Relaxed structures from a DFT study of these cases:
- B on Si's site with added H near the interface of SiO2 on Si0.75Ge0.25(001) strained to Si
- B on Si's site near the interface of SiO2 on Si0.75Ge0.25(001) strained to Si

They can include metastable forms and reference structures, such as a clean host or a free molecule. Learned potentials proposed many of the starting structures, and made any amorphous part.

A periodic cell (BGe20H7O69Si112, charge -2), relaxed in r2SCAN:
209
Lattice="10.8886 0 0 0 10.8886 0 0.5327 0.1803 30.2467" pbc="T T T"
O 2.817 8.192 0.15
O 8.326 2.704 0.249
Si 4.41 4.11 0.64
Si 1.663 7.095 0.609
Si 3.938 9.313 0.637
Si 1.286 1.276 0.713
Si 7.249 1.56 0.77
Si 7.46 7.375 0.769
Si 9.151 9.1 0.756
Si 9.441 3.772 0.851
Si 2.82 5.408 1.852
Si 5.584 8.199 1.949
Si 2.827 0.033 1.977
Si 8.326 5.52 1.981
Si 0.101 8.196 1.979
Si 5.683 2.764 2.061
Si 8.293 10.845 2.101
Si 0.047 2.596 2.184
Si 4.216 1.397 3.337
Si 1.507 4.061 3.325
Si 4.21 6.77 3.269
Si 7.002 4.145 3.409
Si 9.705 6.8 3.394
Si 1.474 9.548 3.357
Si 6.854 9.546 3.418
Si 9.614 1.271 3.53
Si 2.879 2.754 4.725
Si 2.875 8.165 4.667
Si 8.298 8.185 4.726
Si 8.315 2.751 4.793
Ge 0.15 5.401 4.775
Ge 5.539 5.444 4.758
Ge 5.513 10.906 4.804
Ge 0.127 10.816 4.855
Ge 1.544 6.827 6.147
Ge 1.522 1.391 6.169
Ge 6.936 1.407 6.193
Si 9.669 4.05 6.196
Si 4.196 4.074 6.171
Ge 6.947 6.838 6.165
Si 4.158 9.493 6.156
Si 9.61 9.475 6.208
Si 8.314 5.427 7.536
Si 11.004 8.145 7.543
Si 2.845 10.864 7.549
Si 11.017 2.715 7.585
Si 5.556 2.757 7.567
Si 2.881 5.442 7.564
Si 5.544 8.191 7.553
Si 8.297 10.886 7.572
Si 4.192 1.375 8.883
Si 1.517 4.068 8.913
Si 6.965 4.082 8.917
Si 4.212 6.824 8.946
Si 9.657 6.787 8.905
Si 1.476 9.501 8.902
Si 6.92 9.533 8.919
Si 9.643 1.362 8.959
Si 8.298 8.16 10.248
Si 2.889 2.733 10.282
Si 8.312 2.761 10.33
Ge 5.612 5.447 10.321
Ge 11.014 5.403 10.299
Si 2.835 8.188 10.303
Ge 10.986 10.819 10.331
Ge 5.525 10.913 10.293
Ge 1.531 1.356 11.677
Ge 6.91 1.408 11.726
Si 4.238 4.069 11.692
Ge 1.478 6.817 11.729
Si 9.603 9.428 11.711
Si 4.167 9.551 11.695
Si 9.648 4.103 11.754
Ge 7.015 6.826 11.756
Si 11.046 2.712 13.04
Si 5.603 8.279 13.017
Si 8.188 10.774 13.016
Si 2.926 5.433 13.055
Si 10.805 7.966 13.149
Si 2.835 10.876 13.137
Si 5.562 2.8 13.169
Si 8.486 5.575 13.219
Si 9.592 1.278 14.227
Si 4.277 6.912 14.349
Si 1.365 9.401 14.314
Si 1.568 4.058 14.387
B 9.691 6.757 14.386
Si 4.197 1.395 14.549
Si 7.025 4.188 14.484
Si 7.03 9.368 14.515
Ge 11.004 5.539 15.585
Si 10.878 10.765 15.594
Si 8.381 2.663 15.686
Si 2.801 8.171 15.69
Ge 5.778 5.774 15.83
Ge 5.629 10.86 15.823
Si 3.041 2.968 15.919
Si 8.784 7.831 15.934
O 1.045 0.941 16.272
Si 10.1 3.737 16.864
H 9.769 7.122 16.937
Si 4.198 4.623 17.043
Si 1.745 6.562 17.033
Si 7.284 1.145 17.101
Si 3.999 9.61 17.064
Si 9.427 9.718 17.105
Si 0.787 2.09 17.385
O 2.323 2.638 17.428
Ge 7.025 7.187 17.458
O 2.962 5.582 17.576
O 8.322 10.856 17.597
H 3.092 10.538 17.801
H 9.666 4.129 18.22
O 5.012 4.017 18.334
O 6.775 2.002 18.414
O 1.07 7.189 18.39
O 10.004 9.078 18.531
Si 5.404 8.555 18.561
O 11.144 1.317 18.72
Si 6.311 3.406 19.07
Si 10.611 7.683 19.128
O 7.558 4.444 19.181
O 9.569 6.441 19.316
Si 7.985 6.022 19.378
O 5.968 9.85 19.449
O 4.814 7.529 19.737
Si 10.876 1.272 20.298
O 5.814 3.105 20.576
O 11.098 8.132 20.635
O 9.291 1.202 20.698
O 0.619 2.621 20.906
Si 5.63 10.41 20.924
O 0.668 10.809 20.905
O 4.621 0.782 20.983
O 7.692 6.314 20.982
O 3.221 2.964 21.222
Si 4.571 7.674 21.328
Si 4.686 2.339 21.42
Si 10.924 9.451 21.533
O 1.569 4.978 21.611
O 7.008 10.914 21.594
O 3.039 7.27 21.67
Si 8.577 0.251 21.806
Si 1.749 3.357 21.771
O 4.919 9.204 21.758
O 9.336 9.71 21.796
O 5.486 6.69 22.229
Si 6.981 6.111 22.406
Si 2.313 6.097 22.505
O 6.952 4.552 22.877
O 5.171 2.518 22.966
O 0.75 9.22 22.97
O 8.749 0.933 23.265
O 1.5 2.852 23.289
O 3.437 5.265 23.332
O 1.325 6.738 23.61
O 7.678 6.954 23.614
Si 6.165 3.481 23.805
H 1.963 3.278 24.017
Si 0.644 8.107 24.125
O 10.004 7.777 24.465
O 7.176 2.538 24.645
Si 8.083 1.198 24.699
O 5.294 4.327 24.884
Si 3.896 5.123 24.859
Si 8.579 7.224 24.923
O 7.188 10.791 25.144
O 2.714 4.233 25.54
O 4.049 6.573 25.546
O 1.351 8.649 25.463
O 9.302 1.456 25.736
O 8.755 5.823 25.74
O 7.948 8.356 25.914
O 5.429 8.834 25.957
H 2.823 10.611 26.084
Si 6.88 9.554 26.152
O 0.746 2.694 26.395
Si 4.527 7.663 26.643
Si 2.124 9.446 26.634
Si 2.022 3.579 26.842
Si 10.138 2.241 26.865
O 9.346 3.619 27.218
Si 8.971 5.203 27.219
O 3.22 8.399 27.259
O 3.117 2.633 27.559
O 5.293 4.159 27.645
O 6.922 10.19 27.65
O 1.063 9.96 27.747
O 1.62 4.788 27.825
O 5.375 6.841 27.765
O 10.179 6.038 27.935
O 5.363 1.451 27.967
O 7.593 5.388 28.037
O 10.325 1.188 28.091
Si 4.566 2.83 28.245
Si 6.013 5.457 28.327
Si 6.15 0.24 28.723
Si 0.574 5.539 28.8
Si 11.015 10.774 28.789
O 9.918 9.754 29.418
O 1.378 6.743 29.516
O 5.099 10.2 29.535
H 7.715 7.323 29.578
O 7.218 0.949 29.697
O 4.42 3.129 29.829
O 10.909 4.459 29.855
O 5.768 5.367 29.931
H 2.351 2.419 29.991
O 0.983 0.357 30.067

A periodic cell (BGe20H7O69Si112, charge -1, net moment 1 μB), relaxed in r2SCAN:
209
Lattice="10.8886 0 0 0 10.8886 0 0.5327 0.1803 30.2467" pbc="T T T"
O 2.83 8.187 0.145
O 8.343 2.699 0.246
Si 4.427 4.112 0.644
Si 1.673 7.093 0.598
Si 3.948 9.311 0.631
Si 1.299 1.275 0.714
Si 7.264 1.559 0.768
Si 9.457 3.768 0.839
Si 7.475 7.369 0.76
Si 9.162 9.097 0.75
Si 2.833 5.408 1.846
Si 5.599 8.196 1.936
Si 2.841 0.029 1.973
Si 8.343 5.515 1.969
Si 0.116 8.194 1.969
Si 5.702 2.763 2.06
Si 8.308 10.842 2.096
Si 0.063 2.599 2.179
Si 4.235 1.391 3.326
Si 1.524 4.059 3.318
Si 4.226 6.767 3.258
Si 1.489 9.541 3.347
Si 7.024 4.142 3.401
Si 9.726 6.791 3.379
Si 6.871 9.539 3.408
Si 9.632 1.266 3.521
Si 2.897 2.748 4.71
Ge 5.557 5.439 4.743
Si 2.893 8.16 4.654
Si 8.32 8.173 4.706
Si 8.334 2.745 4.782
Ge 0.168 5.396 4.766
Ge 0.143 10.809 4.843
Ge 5.53 10.9 4.791
Ge 1.567 6.819 6.134
Ge 6.972 6.827 6.145
Si 4.176 9.486 6.141
Ge 1.543 1.381 6.15
Ge 6.956 1.398 6.178
Si 9.69 4.04 6.184
Si 4.216 4.066 6.153
Si 9.631 9.459 6.189
Si 5.573 2.747 7.55
Si 2.906 5.433 7.545
Si 8.333 5.416 7.52
Si 0.139 8.136 7.531
Si 5.571 8.182 7.525
Si 2.865 10.858 7.532
Si 8.316 10.868 7.544
Si 0.151 2.701 7.566
Si 9.667 1.33 8.926
Si 4.208 1.368 8.867
Si 1.541 4.056 8.887
Si 6.982 4.068 8.897
Si 4.252 6.814 8.917
Si 9.677 6.776 8.886
Si 1.501 9.494 8.888
Si 6.936 9.525 8.895
Si 8.316 8.155 10.218
Si 2.908 2.727 10.265
Si 8.33 2.721 10.282
Ge 5.637 5.437 10.307
Ge 11.036 5.385 10.269
Si 2.881 8.18 10.266
Ge 11.011 10.808 10.321
Ge 5.541 10.9 10.273
Ge 1.558 1.347 11.665
Ge 6.918 1.402 11.702
Si 9.674 4.043 11.689
Si 4.261 4.058 11.674
Ge 1.538 6.793 11.666
Ge 7.061 6.81 11.733
Si 9.631 9.396 11.689
Si 4.18 9.551 11.682
Si 11.065 2.697 13.026
Si 2.944 5.416 13.036
Si 5.588 8.222 12.98
Si 8.247 10.797 12.98
Si 8.53 5.495 13.135
Si 10.89 7.93 13.069
Si 2.852 10.878 13.138
Si 5.579 2.8 13.156
Si 9.607 1.288 14.238
B 9.869 6.581 14.209
Si 4.273 6.895 14.349
Si 1.362 9.397 14.291
Si 1.587 4.043 14.373
Si 6.845 9.565 14.425
Si 4.19 1.439 14.549
Si 7.044 4.198 14.454
H 9.128 7.308 14.976
Ge 11.037 5.492 15.564
Si 10.865 10.741 15.592
Si 8.382 2.691 15.668
Si 2.804 8.187 15.662
Ge 5.768 5.741 15.819
Si 3.031 2.977 15.924
Ge 5.584 10.953 15.911
Si 8.088 8.402 15.978
O 1.029 0.9 16.297
Si 10.106 3.718 16.868
Si 1.734 6.588 16.99
Si 7.298 1.248 17.146
Si 4.167 4.64 17.053
Si 3.933 9.647 17.071
Si 9.355 9.863 17.162
Si 0.785 2.061 17.404
O 2.316 2.621 17.421
Ge 6.827 7.198 17.542
O 2.939 5.619 17.56
H 2.99 10.579 17.749
O 8.424 0.212 17.752
H 9.652 4.133 18.211
O 1.013 7.233 18.312
O 6.705 2.105 18.406
O 4.951 4.107 18.387
O 9.955 9.059 18.472
Si 5.241 8.571 18.633
O 11.171 1.304 18.752
Si 6.258 3.489 19.099
Si 10.601 7.717 19.122
O 7.514 4.523 19.169
O 9.539 6.482 19.189
Si 7.964 6.084 19.379
O 5.892 9.844 19.481
O 4.63 7.579 19.806
Si 10.893 1.276 20.333
O 5.799 3.16 20.604
O 11.084 8.148 20.614
O 9.308 1.202 20.719
O 0.628 2.633 20.926
O 0.684 10.807 20.933
O 4.635 0.816 21.02
O 7.712 6.383 20.978
Si 5.617 10.425 20.967
O 3.221 2.983 21.26
Si 4.514 7.711 21.414
Si 4.689 2.373 21.46
O 1.566 4.995 21.648
Si 10.936 9.45 21.558
O 7.024 10.906 21.58
Si 8.587 0.249 21.823
Si 1.748 3.372 21.808
O 2.998 7.319 21.812
O 4.912 9.234 21.828
O 9.348 9.708 21.81
O 5.485 6.7 22.217
Si 6.988 6.146 22.407
Si 2.292 6.093 22.587
O 6.977 4.582 22.858
O 5.194 2.553 22.994
O 0.775 9.174 22.971
O 8.751 0.928 23.278
O 1.488 2.861 23.318
O 3.441 5.257 23.367
O 7.68 6.989 23.611
O 1.285 6.694 23.695
Si 6.203 3.519 23.815
H 1.97 3.257 24.051
Si 0.639 8.1 24.164
O 9.987 7.823 24.485
O 7.216 2.57 24.644
Si 8.09 1.208 24.715
O 5.347 4.378 24.893
Si 3.921 5.124 24.892
Si 8.57 7.246 24.935
O 7.174 10.813 25.151
O 1.355 8.668 25.481
O 2.764 4.196 25.56
O 4.041 6.58 25.569
O 9.313 1.447 25.748
O 8.752 5.839 25.736
O 7.929 8.369 25.922
O 5.416 8.85 25.963
H 2.84 10.621 26.095
Si 6.867 9.571 26.157
O 0.756 2.692 26.396
Si 4.525 7.675 26.661
Si 2.134 9.462 26.651
Si 10.147 2.246 26.87
Si 2.032 3.57 26.855
O 9.353 3.627 27.204
Si 8.971 5.208 27.213
O 3.22 8.409 27.281
O 3.108 2.623 27.598
O 5.271 4.172 27.651
O 6.925 10.199 27.654
O 1.623 4.8 27.807
O 5.382 6.853 27.776
O 1.073 9.983 27.758
O 10.177 6.042 27.935
O 5.375 1.463 27.967
O 7.59 5.381 28.027
O 10.331 1.205 28.106
Si 4.567 2.832 28.258
Si 6.013 5.462 28.328
Si 6.153 0.249 28.724
Si 0.579 5.542 28.79
Si 11.018 10.786 28.797
O 9.922 9.758 29.415
O 1.384 6.743 29.51
O 5.1 10.209 29.532
H 7.733 7.314 29.569
O 7.223 0.949 29.702
O 4.438 3.123 29.845
O 10.924 4.455 29.844
O 5.781 5.368 29.935
H 2.367 2.411 29.989
O 0.977 0.359 30.086

A periodic cell (BGe20H7O69Si112, charge -1, net moment 1 μB), relaxed in r2SCAN:
209
Lattice="10.8886 0 0 0 10.8886 0 0.5327 0.1803 30.2467" pbc="T T T"
O 2.834 8.202 0.141
O 8.343 2.719 0.247
Si 4.428 4.123 0.649
Si 1.677 7.109 0.6
Si 3.952 9.325 0.63
Si 1.302 1.284 0.709
Si 7.267 1.574 0.768
Si 7.48 7.381 0.767
Si 9.168 9.106 0.759
Si 9.458 3.782 0.851
Si 2.836 5.423 1.849
Si 5.603 8.211 1.938
Si 2.847 0.046 1.972
Si 8.348 5.531 1.979
Si 0.123 8.209 1.975
Si 5.708 2.779 2.064
Si 8.314 10.859 2.095
Si 0.068 2.608 2.181
Si 4.239 1.409 3.329
Si 1.527 4.074 3.317
Si 4.231 6.785 3.26
Si 7.028 4.159 3.407
Si 9.731 6.812 3.385
Si 1.497 9.561 3.35
Si 6.876 9.559 3.405
Si 9.636 1.282 3.525
Si 2.905 2.77 4.712
Ge 5.566 5.463 4.748
Si 2.901 8.18 4.657
Si 8.327 8.203 4.708
Ge 5.539 0.03 4.791
Si 8.342 2.765 4.786
Ge 0.175 5.415 4.767
Ge 0.153 10.831 4.845
Ge 1.574 6.84 6.136
Ge 6.981 6.858 6.148
Si 4.186 9.507 6.144
Ge 1.55 1.407 6.154
Ge 6.963 1.418 6.179
Si 4.224 4.09 6.155
Si 9.698 4.064 6.188
Si 9.639 9.489 6.195
Si 5.584 2.771 7.547
Si 8.345 5.449 7.518
Si 2.914 5.456 7.549
Si 0.146 8.162 7.529
Si 5.579 8.207 7.534
Si 2.877 10.883 7.53
Si 0.163 2.732 7.571
Si 8.329 10.903 7.555
Si 4.22 1.393 8.864
Si 9.676 1.38 8.938
Si 1.553 4.083 8.898
Si 6.992 4.102 8.886
Si 4.253 6.839 8.922
Si 9.692 6.802 8.889
Si 1.51 9.52 8.88
Si 6.954 9.55 8.898
Si 8.333 8.177 10.221
Si 2.923 2.748 10.269
Si 8.351 2.799 10.29
Ge 11.059 5.423 10.279
Ge 5.639 5.451 10.301
Si 2.877 8.204 10.266
Ge 11.024 10.839 10.307
Ge 5.565 10.936 10.264
Ge 1.565 1.372 11.664
Ge 6.934 1.469 11.675
Si 4.267 4.081 11.685
Si 9.692 4.121 11.727
Ge 1.542 6.83 11.701
Ge 7.064 6.821 11.722
Si 9.647 9.437 11.678
Si 4.196 9.577 11.652
Si 5.585 8.232 12.945
Si 8.259 10.853 12.926
Si 11.077 2.733 13.022
Si 2.96 5.441 13.051
Si 10.866 7.991 13.108
Si 2.877 10.886 13.11
Si 5.596 2.825 13.158
Si 8.534 5.58 13.198
Si 9.635 1.299 14.213
Si 1.42 9.407 14.286
Si 6.947 9.514 14.325
Si 1.572 4.09 14.386
B 9.744 6.785 14.354
Si 4.308 6.912 14.363
Si 4.219 1.416 14.526
Si 7.082 4.195 14.477
Si 8.724 8.305 15.231
Si 10.943 10.78 15.547
Ge 11.006 5.557 15.598
Si 8.416 2.657 15.68
Si 2.822 8.171 15.687
Ge 5.828 5.768 15.827
Ge 5.631 10.882 15.838
Si 3.047 2.973 15.916
O 1.078 0.962 16.26
Si 10.117 3.731 16.87
H 7.925 7.865 16.949
Si 4.244 4.6 17.034
Si 1.785 6.543 17.03
Si 9.469 9.708 16.954
Si 7.329 1.121 17.085
Si 3.986 9.636 17.056
Si 0.81 2.09 17.395
O 2.345 2.649 17.433
O 8.34 10.778 17.526
O 3.014 5.575 17.561
Ge 6.798 7.067 17.717
H 3.077 10.61 17.725
H 9.658 4.1 18.222
O 5.068 3.981 18.315
O 9.954 8.862 18.279
O 6.819 1.945 18.413
O 1.068 7.111 18.39
O 11.153 1.312 18.721
Si 5.247 8.575 18.667
Si 6.325 3.331 19.092
Si 10.595 7.609 19.087
O 9.541 6.37 19.198
O 7.578 4.362 19.259
Si 7.985 5.934 19.466
O 5.89 9.834 19.529
O 4.551 7.604 19.806
Si 10.87 1.266 20.304
O 5.792 3.005 20.573
O 11.001 8.141 20.567
O 9.282 1.197 20.692
O 0.616 2.608 20.918
O 0.642 10.781 20.89
Si 5.6 10.391 21.022
O 4.556 0.733 21.088
O 7.794 6.266 21.06
O 3.21 2.962 21.235
Si 4.501 7.672 21.42
Si 4.654 2.305 21.464
Si 10.884 9.432 21.524
O 6.992 10.941 21.615
O 1.556 4.97 21.652
Si 8.565 0.264 21.82
Si 1.739 3.346 21.798
O 2.986 7.299 21.838
O 9.304 9.711 21.795
O 4.954 9.166 21.88
O 5.48 6.611 22.144
Si 6.973 6.074 22.439
Si 2.273 6.068 22.598
O 6.949 4.513 22.887
O 0.733 9.138 22.928
O 5.148 2.515 22.997
O 8.761 0.945 23.272
O 1.492 2.824 23.307
O 3.425 5.236 23.375
O 1.254 6.671 23.694
O 7.594 6.942 23.662
Si 6.16 3.46 23.836
H 1.957 3.233 24.044
Si 0.593 8.079 24.137
O 9.934 7.8 24.431
Si 8.093 1.183 24.716
O 7.168 2.511 24.666
O 5.31 4.326 24.91
Si 3.902 5.105 24.901
Si 8.54 7.216 24.946
O 7.209 10.762 25.135
O 1.29 8.661 25.459
O 2.73 4.201 25.567
O 4.054 6.567 25.558
O 9.309 1.449 25.749
O 8.764 5.813 25.74
O 7.922 8.331 25.956
O 5.413 8.848 25.969
H 2.804 10.6 26.038
Si 6.872 9.55 26.166
O 0.743 2.694 26.416
Si 2.099 9.451 26.615
Si 4.513 7.672 26.652
Si 10.134 2.243 26.884
Si 2.02 3.571 26.872
O 9.336 3.619 27.229
Si 8.967 5.202 27.227
O 3.189 8.399 27.239
O 3.107 2.627 27.602
O 5.265 4.183 27.656
O 1.062 9.986 27.738
O 6.927 10.209 27.65
O 1.623 4.803 27.826
O 5.361 6.861 27.782
O 10.173 6.04 27.943
O 5.377 1.474 27.968
O 7.581 5.399 28.026
O 10.316 1.198 28.114
Si 4.566 2.841 28.263
Si 6.004 5.474 28.333
Si 6.158 0.26 28.724
Si 0.578 5.553 28.802
Si 11.02 10.783 28.795
O 9.932 9.754 29.421
O 1.382 6.76 29.513
O 5.104 10.219 29.53
H 7.74 7.325 29.576
O 7.228 0.962 29.701
O 4.44 3.131 29.85
O 10.928 4.47 29.86
O 5.78 5.38 29.939
H 2.362 2.428 29.987
O 0.995 0.362 30.072

A periodic cell (BGe20H7O69Si112), relaxed in r2SCAN:
209
Lattice="10.8886 0 0 0 10.8886 0 0.5327 0.1803 30.2467" pbc="T T T"
O 2.825 8.195 0.153
O 8.337 2.708 0.25
Si 4.42 4.116 0.638
Si 1.668 7.099 0.598
Si 3.945 9.318 0.631
Si 1.294 1.279 0.711
Si 9.155 9.103 0.749
Si 7.259 1.565 0.765
Si 9.454 3.776 0.838
Si 7.467 7.375 0.76
Si 2.827 5.413 1.846
Si 5.593 8.202 1.94
Si 2.836 0.037 1.973
Si 8.336 5.523 1.97
Si 0.108 8.2 1.969
Si 5.695 2.769 2.057
Si 8.302 10.848 2.095
Si 0.059 2.605 2.179
Si 4.228 1.4 3.327
Si 1.516 4.067 3.318
Si 4.218 6.774 3.258
Si 1.482 9.55 3.346
Si 7.015 4.149 3.399
Si 9.715 6.802 3.382
Si 6.864 9.548 3.408
Si 9.625 1.274 3.519
Si 2.889 2.757 4.712
Ge 5.548 5.446 4.743
Si 2.884 8.168 4.653
Si 8.309 8.185 4.713
Si 8.326 2.753 4.78
Ge 0.158 5.404 4.764
Ge 0.135 10.817 4.841
Ge 5.522 10.907 4.792
Ge 1.556 6.829 6.133
Ge 6.957 6.836 6.148
Si 4.167 9.495 6.141
Ge 1.532 1.39 6.15
Ge 6.947 1.407 6.177
Si 9.68 4.049 6.183
Si 4.208 4.076 6.155
Si 9.622 9.474 6.193
Si 5.564 2.756 7.549
Si 2.893 5.443 7.545
Si 8.321 5.425 7.519
Si 11.017 8.146 7.528
Si 5.554 8.19 7.533
Si 2.855 10.867 7.531
Si 0.141 2.712 7.566
Si 8.307 10.885 7.551
Si 4.198 1.377 8.864
Si 9.655 1.355 8.937
Si 1.532 4.064 8.889
Si 6.969 4.08 8.898
Si 4.227 6.822 8.927
Si 9.666 6.786 8.882
Si 1.487 9.505 8.886
Si 6.928 9.533 8.894
Si 8.307 8.161 10.216
Si 2.899 2.734 10.266
Si 8.319 2.751 10.298
Ge 5.617 5.441 10.307
Ge 11.024 5.396 10.266
Si 2.85 8.189 10.278
Ge 11.002 10.824 10.318
Ge 5.534 10.909 10.265
Ge 1.549 1.357 11.666
Ge 6.906 1.413 11.694
Si 4.247 4.062 11.681
Si 9.676 4.072 11.711
Ge 1.511 6.788 11.688
Ge 7.043 6.817 11.725
Si 9.618 9.412 11.68
Si 4.169 9.56 11.669
Si 11.06 2.708 13.032
Si 2.931 5.419 13.048
Si 5.56 8.216 12.967
Si 8.247 10.819 12.968
Si 10.865 7.969 13.093
Si 2.851 10.882 13.126
Si 5.57 2.797 13.156
Si 8.489 5.515 13.164
Si 9.605 1.297 14.24
B 9.847 6.61 14.257
Si 1.384 9.399 14.293
Si 1.568 4.054 14.386
Si 4.265 6.893 14.355
Si 6.832 9.569 14.379
Si 4.185 1.426 14.544
Si 7.035 4.177 14.473
H 9.051 7.348 15.121
Ge 11.029 5.501 15.619
Si 10.898 10.764 15.569
Si 8.385 2.677 15.688
Si 2.805 8.18 15.678
Ge 5.764 5.734 15.814
Si 3.024 2.969 15.934
Si 8.092 8.37 15.926
Ge 5.577 10.943 15.911
O 1.053 0.913 16.289
Si 10.103 3.704 16.894
Si 1.761 6.581 17.027
Si 7.301 1.208 17.144
Si 4.186 4.614 17.059
Si 3.939 9.636 17.083
Si 9.432 9.823 17.124
Si 0.793 2.055 17.416
O 2.321 2.624 17.439
Ge 6.86 7.162 17.534
O 2.966 5.6 17.568
O 8.38 10.969 17.677
H 3.007 10.569 17.775
H 9.666 4.106 18.245
O 6.76 2.054 18.429
O 4.991 4.048 18.361
O 1.057 7.202 18.363
O 9.992 9.004 18.426
Si 5.282 8.581 18.628
O 11.148 1.274 18.735
Si 6.291 3.448 19.104
Si 10.627 7.688 19.145
O 7.536 4.498 19.152
O 9.561 6.456 19.186
Si 7.991 6.049 19.392
O 5.915 9.86 19.463
O 4.701 7.557 19.778
Si 10.9 1.27 20.33
O 5.825 3.142 20.604
O 11.073 8.149 20.63
O 9.316 1.206 20.719
O 0.658 2.63 20.882
O 0.69 10.801 20.923
O 4.64 0.813 21.01
O 7.73 6.354 20.977
Si 5.628 10.428 20.961
O 3.242 2.994 21.24
Si 4.539 7.695 21.391
Si 4.7 2.369 21.462
O 1.574 4.992 21.633
Si 10.938 9.457 21.576
O 7.032 10.909 21.573
Si 8.592 0.261 21.833
Si 1.764 3.371 21.788
O 3.017 7.299 21.755
O 4.92 9.223 21.794
O 9.353 9.72 21.82
O 5.505 6.693 22.203
Si 7.002 6.132 22.415
Si 2.307 6.093 22.565
O 6.981 4.57 22.863
O 5.2 2.546 22.994
O 0.784 9.186 22.981
O 8.747 0.949 23.28
O 1.497 2.842 23.288
O 3.454 5.263 23.353
O 7.693 6.984 23.607
O 1.308 6.71 23.667
Si 6.201 3.514 23.826
H 1.954 3.242 24.036
Si 0.651 8.098 24.168
O 9.999 7.806 24.474
Si 8.089 1.21 24.725
O 7.21 2.569 24.661
O 5.338 4.377 24.892
Si 3.914 5.128 24.886
Si 8.579 7.243 24.937
O 7.179 10.809 25.146
O 2.748 4.204 25.544
O 1.359 8.657 25.489
O 4.036 6.582 25.564
O 8.751 5.836 25.738
O 9.314 1.446 25.754
O 7.941 8.372 25.916
O 5.425 8.843 25.955
H 2.833 10.622 26.091
Si 6.872 9.568 26.155
O 0.754 2.697 26.391
Si 4.528 7.675 26.656
Si 2.137 9.462 26.655
Si 2.03 3.576 26.848
Si 10.149 2.248 26.875
O 9.353 3.628 27.212
Si 8.971 5.208 27.217
O 3.228 8.415 27.282
O 3.11 2.63 27.585
O 5.277 4.172 27.651
O 6.923 10.199 27.652
O 1.623 4.802 27.807
O 5.383 6.853 27.771
O 1.077 9.98 27.765
O 10.177 6.046 27.935
O 5.371 1.464 27.969
O 7.593 5.386 28.034
O 10.338 1.209 28.11
Si 4.566 2.835 28.253
Si 6.014 5.464 28.327
Si 6.153 0.25 28.722
Si 0.579 5.546 28.788
Si 11.018 10.786 28.799
O 9.918 9.761 29.417
O 1.384 6.747 29.511
O 5.101 10.212 29.536
H 7.721 7.32 29.571
O 7.223 0.951 29.702
O 4.428 3.128 29.842
O 10.924 4.464 29.849
O 5.776 5.373 29.935
H 2.357 2.413 29.981
O 0.971 0.355 30.097
